DFT results

- CSi11 [P-4m2]: HSEsol theoretical E_g^dir 0.371 eV
- ScRhGa [P-6m2]: LDA theoretical electronic band gap 0.00 eV
- RbCsSc2Te4 [P-6m2]: LDA (VWN) theoretical E_g^dir 1.245 eV
- LaYInCd [F-43m]: LDA ΔH_f -0.46 eV/atom